{"formula": "Hf3ZrO8", "sg": "#121", "xc": "PBEsol", "electron effective mass m* [m₀]": 0.81}
{"formula": "Y2O3", "sg": "P-421c", "case": "+1.6% biaxial strain in the (110) plane", "xc": "PBEsol", "electron effective mass m* [m₀]": 0.51}
{"formula": "ScPb2TaO6", "sg": "#38", "xc": "PBEsol", "remark": "doubtful", "electron effective mass m* [m₀]": 0.87}
{"formula": "KBiSn2O6", "sg": "#38", "xc": "PBEsol", "electron effective mass m* [m₀]": 0.32}
{"formula": "ReO3-type tungstia", "xc": "PBEsol", "remark": "doubtful", "electron effective mass m* [m₀]": 0.23, "observed": "WO3 (P21/c): electron mass 0.9 m_e (298 K, approximate value)"}
{"formula": "KTlAl2Cl8", "sg": "#65", "xc": "vdW-DF-cx", "electron effective mass m* [m₀]": 0.59}
{"formula": "ScInN2", "sg": "#6", "xc": "SCAN", "electron effective mass m* [m₀]": 0.38}
{"formula": "InGaAl3N5", "sg": "#160", "case": "(0001) in-plane biaxial strain of +2%", "xc": "PBE", "electron effective mass m* [m₀]": 0.19}